First-principles data

compound  space group  case  functional  remark  result
free-standing HfO2 slab (parent phase: tetragonal P42/nmc, orientation: (101), cation layers: 5)  -  planes indexed using lattice constants 3.6, 3.6, 5.2 Å, after adsorption of 1 NH3 on each face of the 45 Å² cell  r²SCAN+rVV10  not checked against measurements  E(parent bulk) − E(monoclinic P21/c bulk) 127.8 meV per cation
the reaction CH3C* → CH3* + C* on Si-terminated MnP-type RhSi(011) (axes b < a < c)  -  -  harmonic transition-state theory on r²SCAN+rVV10//rev-vdW-DF2  the same calculation in rev-vdW-DF2 missed its lab check on barriers  log10(k1/s⁻¹), forward step, T = 200 °C -5.8; log10(k1/s⁻¹), forward step, T = 300 °C -2.4; log10(k1/s⁻¹), forward step, T = 400 °C 0.0; log10(k_rev/s⁻¹) at 300 °C, per site at unit coverages -3.1
previously adsorbate-free (100) face of MgO loaded with 5.7 HCl per square nanometer  -  cell area 1.41 nm²  r²SCAN+rVV10  a rebuilt layer, which a real surface needn't reach  mean net atomic charge (Bader) of added Cl with 2 Mg neighbours -0.85 e; ⟨d(Cl–Mg)⟩ for added Cl bonded to 2 Mg 2.431 Å
gas-phase reaction W(CF3)F5 → WF5 + CF3  -  -  PBE0-D3(BJ)  -  bond dissociation enthalpy at 298 K 160.7 kJ/mol; reaction entropy change at 298 K, 1 bar 202 J/(mol K)
amorphous InGaZnO4 with 6.9 OH per nm²  -  reaction O-SiH3* + H2O → O-SiH2(OH)* + H2 (co-reactant's ligand exchange; following O-H* + SiH3(NiPr2) → O-SiH3* + HNiPr2; the grafted Si is bonded to one O of the surface), 1.16 nm² cell  transition-state theory on r²SCAN+rVV10  this method missed its lab check on barriers; a higher saddle may lie on the way; one patch of a glass that a learned potential made; the barrier may be largely the molecule's release from another site  log10 k_ads→TS (k in s⁻¹) at 400 °C 2.3
gas-phase ion-pair formation e⁻ + Zn(NEtMe)2 → Zn(NEtMe)⁻ + NEtMe⁺ (rearranged) + e⁻  -  -  r²SCAN-D4//ωB97X-D3(BJ)  not checked against measurements  0 K thermochemical threshold energy 6.89 eV
Al0.67Sc0.33N with 8.33% cation-site La doping in the layered-hexagonal (h-BN-type) phase, layers held planar  -  lattice-matched in plane to wurtzite (0001), biaxially strained by -2%, one SQS supercell (Al28Sc16La4N48)  HSE06 on r²SCAN+rVV10 geometries  not checked against measurements  relative energy (wurtzite film = 0) 433.3 meV per formula unit
Mg and Hf co-doped wurtzite AlN (16.7% and 16.7% of cation sites, respectively)  -  (0001) film, -1% epitaxial strain, one Al32Mg8Hf8N48 SQS supercell  DFT-r2SCAN  not checked against measurements  lattice constant a 3.207 Å; c-axis length 5.095 Å
an O vacancy near the interface of SiO2 on Si0.5Ge0.5(001) strained to Si  -  0.3 Å into the Si0.5Ge0.5 from interface 1, at a site bonded to 2 Si, Fermi level at the VBM of Si0.5Ge0.5, against O2 molecules  DFT-r2SCAN  one site in one model; not checked against measurements  formation energy of the 0 charge state 5.18 eV
amorphous In-Ga-Zn oxide (In:Ga:Zn = 10:1:1)  -  O atom (bonded to 2 In and 1 Zn; 3.04 Å from the defect) at interstitial H (charge -1; as H on metal; nearest metals In at 1.7 Å, In at 2.2 Å, Zn at 2.3 Å, Zn at 3.4 Å and In at 3.5 Å)  LAK on r²SCAN geometries  such values missed their lab check; a learned potential made the glass; usually not the lowest form at this charge; includes a lasting rearrangement of the glass  C_Q(¹⁷O) 4.24 MHz
isolated V⁰–Co⁰ atom pair  -  lowest-energy state found, with respect to the isolated atoms  scalar-relativistic r²SCAN  not checked against measurements; r2SCAN's free V atom has a configuration that isn't the lowest in CCSD(T); r2SCAN's free Co atom has a configuration that isn't the lowest in CCSD(T)  interatomic potential energy U(r) at r = 0.8 Å 162.9 eV; interatomic potential energy U(r) at r = 0.9 Å 94.18 eV; interatomic potential energy U(r) at r = 1 Å 53.70 eV; interatomic potential energy U(r) at r = 1.1 Å 29.46 eV; interatomic potential energy U(r) at r = 1.2 Å 15.03 eV; interatomic potential energy U(r) at r = 1.3 Å 6.864 eV
ligand redistribution WOF4(g) + SiH2Cl2(g) → WOClF3(g) + SiH2ClF(g)  -  -  r²SCAN-D4//ωB97X-D3(BJ)  not checked against measurements; part of the path wasn't followed, so the barrier may be higher  activation enthalpy at 298 K relative to the separated reactants on the singlet surface 48.7 kJ/mol
amorphous In-Ga-Zn-O (In:Ga:Zn = 2:1:2)  -  O atom (bonded to 2 In and 1 Zn at 1.99 to 2.14 Å), defect-free, melt-quenched sample 4  LAK on r²SCAN geometries  such values missed their lab check; a learned potential made the glass; the sign means little, as η is near 1  C_Q(¹⁷O) -5.05 MHz
Al7InN8  Cm  W-for-In substitution, ordered phase of the alloy  DFT-HSE06  -  ZPL for capture of a valence-band hole (initial charge state +1) 2.31 eV; reorganisation energy λ for hole capture by a centre of charge +1 0.72 eV; average vibrational quantum for hole capture by a center of charge +1 87 meV; Huang–Rhys factor (lower bound) for hole capture in the +1 charge state 8.3; classical hole capture barrier (q = +1) 0.87 eV; free-to-bound emission peak (radiative hole capture, initial q = +1) 1.59 eV
clean Ru(0001) compared with amorphous SiO2 with an OH density of 4.1 nm⁻²  -  initial uptake of tetrakis(dimethylamido)titanium after the inhibitor acetylacetone (enol) (100 Pa; a layer with a one-molecule gap in each cell wherever it stays), under 10 Pa of precursor  transition-state theory on optB88-vdW//r²SCAN+rVV10 (no better than guessing on published processes)  r2SCAN+rVV10 missed its lab check on sticking probabilities; first steps on ideal surfaces, not a film's selectivity; one patch of a glass that a learned potential made; the slab has a lower form; this approach missed its lab check on selectivity; uptake on Ru(0001) may be too high; uptake on SiO2 may be too high  log10(R_Ru(0001)/R_SiO2) for uptake at 150 °C 0.0; log10(R_Ru(0001)/R_SiO2) for uptake at 250 °C -0.1; log10(R_Ru(0001)/R_SiO2) for uptake at 350 °C -1.1
Si0.5Ge0.5(100)-(2×1) with its dimer atoms each bearing one H  -  etch step (*Ge)2GeF2 + HF(g) → (*Ge)GeF3 + *GeH (HF breaking the Ge-Ge back bond; once the site has reacted with 1 HF), cell area 1.22 nm²  rev-vdW-DF2//r²SCAN+rVV10  not checked against measurements; one random arrangement of the alloy  E_ads before reaction (negative = bound) -0.42 eV; reaction energy from the separated reactants to the product -0.03 eV